First-principles data

According to B3LYP-D4/C-PCM with 12 explicit outer waters, aqueous-phase [Fe(C2H8N2)3]3+ (octahedral, doublet, ligand bound by 6 amine N; ligand, in any protonation state: ethylenediamine) has an average distance from iron to the coordinated amino nitrogen of 2.009 Å, a number of hydrogen bonds donated to outer-sphere water molecules of 8 and a number of H-bonds accepted from outer-shell waters of 0.00.